Simulation summary

rev-vdW-DF2 run on SiClOCH₃(ads) → CH₃O(ads) + SiCl(ads) on HfSi(210) (Si termination, cell axes b < c < a) finished: O-Si distance in the transition state (breaking bond) = 2.53 Å, magnitude of the transition state's imaginary frequency (rigid slab) = 130 cm-1, net Bader charge on the adsorbate in the transition state = -0.77 e, zero-point correction to the forward barrier = -0.02 eV